Computed values

With PBEsol Born charges, we obtain for the cell's unreacted O-H bonds (5, held in place) around the step O-H* + InMe3 → O-InMe2* + CH4 on α-cristobalite SiO₂(101) surface with 4.9 single silanol groups per nm² (1.6 nm² cell) (remark: not checked against measurements; the product may have lower forms; rough, from few k-points) a total infrared stretching intensity after the reaction step, polarised perpendicular to the surface of 26 km/mol.